Within HSE06, a two-dimensional (2D) nanosheet of AsP₂Si₃ (remark: doubtful: it includes the strain energy of another functional's geometry) is found to have a mixing energy relative to isostructural SiP and SiAs sheets of 4.833 meV atom⁻¹.